First-principles data

(001)-oriented In3Te2Se2 surface in C2/m, #12 / r2SCAN+rVV10 / work function Φ: 4.69 eV
Mn-Fe-Al compound Mn2Fe3Al4 in C2/m, #12, (13-2) surface plane / r2SCAN / work function Φ: 4.60 eV
Ti4GaN2 in P63/mmc, (20-21) surface / r2SCAN / work function Φ: 3.74 eV
Nb2AlB6 (niobium aluminum boride) in P6/mmm, #191, (30-32) surface plane / r2SCAN / work function Φ: 4.20 eV
ErPt2Si2 (erbium platinum silicide) in P4/nmm, #129, (103) surface plane / r2SCAN / work function Φ: 4.36 eV
Hf2ZrAs (hafnium zirconium arsenide) in Cmcm, #63, (170) surface plane / r2SCAN / work function Φ: 3.89 eV
ScNbGe (scandium niobium germanide) in P4/nmm, #129, (001) surface plane / r2SCAN / work function Φ: 2.56 eV
Ni3B (nickel boride) in Pnma, #62, (111) surface plane, non-spin-polarized / r2SCAN+rVV10 / work function Φ: 4.81 eV